With constrained RPA (on r2SCAN's bands without spin), we obtain for MoNaCs2Cl6 double perovskite in Fm-3m (bands: r2scan) a cRPA Hubbard U for the frontier d bands of 3.9 eV, a constrained-RPA Hund's rule coupling in the frontier d manifold of 0.30 eV, a frontier d-band interaction-to-bandwidth ratio U/W (cRPA) of 10.81 and an energy cost of moving an electron between two ions divided by the hopping broadening of its orbitals of 12.93.

With constrained RPA (on r2SCAN's bands without spin), we obtain for rutile FeF2 in P42/mnm (bands: r2scan) a cRPA Hubbard U for the frontier d bands of 8.2 eV, a constrained-RPA Hund's rule coupling in the frontier d manifold of 0.64 eV and a frontier d-band interaction-to-bandwidth ratio U/W (cRPA) of 2.46.